First-principles data

Y₂OsC₂ (yttrium osmium carbide) in Pnma, No. 62, (101) surface plane by DFT-r2SCAN => surface energy per unit area 1.5 J/m²
C54-TiSi₂(111) by DFT-r2SCAN => surface energy per unit area 1.6 J/m²
intermetallic Tb₂Ni₂Zn(011) in Immm, No. 71, non-spin-polarized by DFT-PBEsol => surface energy per unit area 1.4 J/m²
Mg7Al22O40 in Cm, (001) surface by DFT-r2SCAN => surface energy per unit area 2.2 J/m²
RuIn2 in Fddd, (110) surface by DFT-r2SCAN => surface energy per unit area 1.1 J/m²
NaHgAsO4 in Cmcm, (100) surface by DFT-r2SCAN => surface energy per unit area 0.4 J/m²
Zn₂SiSe₄(101) in I4̄2m, No. 121 by r2SCAN+rVV10 => surface energy per unit area 0.4 J/m²
Sc₂HfN₃ (scandium hafnium nitride) in P3̄m1, No. 164, (101̄2) surface plane by DFT-r2SCAN => surface energy per unit area 1.5 J/m²